alpha-gallium mononitride, Fe_{Ga}-V_{N} associate, charge +3, spin 5/2, about C3v symmetry, nucleus: Fe with 4 N at 1.90 to 2.33 Å and 3 Ga at 2.71 Å, part of the defect and with the most spin; HSE06 (remark: transition-metal guests' couplings missed their lab check; the orbital term is left out, and may be large); principal component of the ⁵⁷Fe hyperfine tensor (smallest in absolute value): -4.22 MHz; ⁵⁷Fe hyperfine principal value of intermediate magnitude: -4.22 MHz; largest-magnitude principal value of the ⁵⁷Fe hyperfine tensor: -5.18 MHz; core polarisation contribution to the ⁵⁷Fe Fermi contact coupling: -26.6 MHz
diamond cubic Si (Fd-3m), Zn on Si's site next to interstitial Fe, charge 0, spin 2, about Cs symmetry, nucleus: Fe with 1 Zn at 2.41 Å and 9 Si at 2.48 to 2.91 Å, part of the defect and with the most spin; HSE06 (remark: transition-metal guests' couplings missed their lab check; the orbital term is left out, and may be large); principal component of the ⁵⁷Fe hyperfine tensor (smallest in absolute value): -6.58 MHz; ⁵⁷Fe hyperfine principal value of intermediate magnitude: -10.9 MHz; largest-magnitude principal value of the ⁵⁷Fe hyperfine tensor: -17.9 MHz; core polarisation contribution to the ⁵⁷Fe Fermi contact coupling: -25.9 MHz